Within HSE06, La3Cu2O7 (I4/mmm) (on the lattice of La3Pd2O7) is found to have a density of states within about 0.4 eV of the Fermi level of 0.164 states/eV per atom.
Within PBEsol, IrPtCo<sub>6</sub>Si<sub>4</sub> (Pm, No. 6) is found to have a density of states within about 0.4 eV of the Fermi level of 0.843 states/eV per atom, a spin polarisation near the Fermi level of -12.69 % and a largest spin moment on one atom of 0.646 μB.
Within AM05, NbRu<sub>3</sub>O<sub>8</sub> (C2/m, No. 12) (at 10 GPa) is found to have a density of states within about 0.4 eV of the Fermi level of 0.682 states/eV per atom.
ordered Ta<sub>1.75</sub>Nb<sub>0.25</sub>Au (I4mm, No. 107) was studied in HSE06, where its density of states within about 0.4 eV of the Fermi level equals 0.510 states/eV per atom.
Within WC, RbAgF<sub>3</sub> (I4/mcm, No. 140) is found to have a density of states within about 0.4 eV of the Fermi level of 0.265 states/eV per atom.
TaTe<sub>2</sub> (Pa-3, No. 205) was studied in OFR2, where its density of states within about 0.4 eV of the Fermi level equals 1.214 states/eV per atom.
Within LDA, Sn<sub>4</sub>SbAs<sub>2</sub> (P1, No. 1) is found to have a density of states within about 0.4 eV of the Fermi level of 0.376 states/eV per atom.
Ti<sub>5</sub>CrMn<sub>6</sub> (Immm, No. 71) (ε_[010] = +1.5%, uniaxial) was studied in BEEF-vdW, where its density of states within about 0.4 eV of the Fermi level equals 1.003 states/eV per atom.
Fe<sub>2</sub>As<sub>2</sub>O<sub>7</sub> (P2<sub>1</sub>/c, No. 14) (in the Fe<sub>2</sub>P<sub>2</sub>O<sub>7</sub> lattice) was studied in TASK, where its density of states within about 0.4 eV of the Fermi level equals 0.226 states/eV per atom, its spin polarisation near the Fermi level equals -92.55 % and its largest spin moment on one atom equals 3.723 μB.
Sn<sub>7</sub>SSe<sub>5</sub>Te (R3m, No. 160) (in the Ge<sub>7</sub>SSe<sub>5</sub>Te lattice) was studied in r2SCAN, where its density of states within about 0.4 eV of the Fermi level equals 0.167 states/eV per atom.
Within GFN1-xTB (tight binding), SnSi<sub>7</sub>C<sub>3</sub>Ge<sub>5</sub> (R3m, No. 160) (applied [1-100]–[11-20] shear of +0.75%) is found to have a density of states within about 0.4 eV of the Fermi level of 0.110 states/eV per atom.
Within HSE06+D3(BJ), C12H8N2Te4 (P-1) (+1% biaxial strain in the (001) plane) is found to have a density of states within about 0.4 eV of the Fermi level of 0.072 states/eV per atom, an energy relative to the unstrained cell of 0.195 meV/atom and a mean in-plane stress, positive in tension of 0.309 GPa.